First-principles data

At the r²SCAN+rVV10 level, one Pb atom on suspended single-layer 1H-WSe2 with two adjacent Se2 double vacancies, each an empty column (at its landing site) shows a QB(Pb) of 0.49 e, a Hirshfeld spin moment of Pb of 0.00 Bohr magnetons, a total magnetic moment of 0.0 Bohr magnetons and a shortest Pb–W distance d_min of 2.91 Å.